- supported Ir_3 cluster on a graphene sheet, energetically preferred 3D or upright adsorption geometry: r2SCAN+rVV10 shortest Ir-Ir distance within the cluster 2.32 Å, shortest distance to a surface C atom 2.32 Å, net Bader charge on the cluster 0.14 e, net Hirshfeld spin moment on the cluster 2.8 μB, adhesion energy against the free cluster frozen in this shape (positive if bound) 2.07 eV
- a 4-atom Ir cluster on α-cristobalite SiO2(101) with 4.9 single silanols per nm², lowest heaped or upright form: r2SCAN+rVV10 shortest Ir-Ir distance within the cluster 2.28 Å, shortest distance to a surface O atom 2.12 Å, net Bader charge on the cluster -0.03 e, net Hirshfeld spin moment on the cluster 2.0 μB, adhesion energy against the free cluster frozen in this shape (positive if bound) 2.04 eV
- 2-atom Ir nanocluster on the clean (10-10) face of wurtzite-type ZnO, energetically best arrangement flat on the substrate: r2SCAN+rVV10 shortest Ir-Ir distance within the cluster 2.32 Å, shortest distance to a surface O atom 2.05 Å, net Bader charge on the cluster 0.10 e, net Hirshfeld spin moment on the cluster 3.6 μB, adhesion energy against the free cluster frozen in this shape (positive if bound) 4.25 eV
- iridium cluster (n = 6) on a bare alpha-phase Al2O3(0001) substrate, energetically preferred 3D or upright adsorption geometry: r2SCAN+rVV10 shortest Ir-Ir distance within the cluster 2.36 Å, shortest distance to a surface O atom 2.08 Å, net Bader charge on the cluster -0.63 e, net Hirshfeld spin moment on the cluster 3.9 μB, adhesion energy against the free cluster frozen in this shape (positive if bound) 8.23 eV
- adsorbed Ir cluster of size n = 6 on Ru(0001), energetically best arrangement flat on the substrate: r2SCAN+rVV10 shortest Ir-Ir distance within the cluster 2.59 Å, shortest distance to a surface Ru atom 2.50 Å, net Bader charge on the cluster -1.26 e, net Hirshfeld spin moment on the cluster 2.4 μB, adhesion energy against the free cluster frozen in this shape (positive if bound) 20.55 eV
- 3-atom Ir cluster on TiN(111), with a full layer of O in the places of the next N, and H on one O in three, energetically preferred 3D or upright adsorption geometry: r2SCAN+rVV10 (remark: an idealized termination) shortest Ir-Ir distance within the cluster 2.35 Å, shortest distance to a surface O atom 2.04 Å, net Bader charge on the cluster 0.16 e, net Hirshfeld spin moment on the cluster 5.1 μB, adhesion energy against the free cluster frozen in this shape (positive if bound) 3.32 eV
- Ir_5/ML-WS2 (ML = monolayer), energetically best arrangement flat on the substrate: r2SCAN+rVV10 shortest Ir-Ir distance within the cluster 2.44 Å, shortest distance to a surface S atom 2.15 Å, net Bader charge on the cluster 0.20 e, net Hirshfeld spin moment on the cluster 4.4 μB, adhesion energy against the free cluster frozen in this shape (positive if bound) 4.85 eV
- supported Ir_3 cluster on W(110) with a half-monolayer (2×1) adlayer of O in 3-fold hollows, most stable structure found, including reactions with the surface: r2SCAN+rVV10 (remark: may include a change of the surface itself; it reacts with the surface, and a lower structure may well be missing) shortest Ir-Ir distance within the cluster 2.68 Å, shortest distance to a surface W atom 2.41 Å, net Bader charge on the cluster -2.06 e, net Hirshfeld spin moment on the cluster 0.0 μB, adhesion energy against the free cluster frozen in this shape (positive if bound) 15.20 eV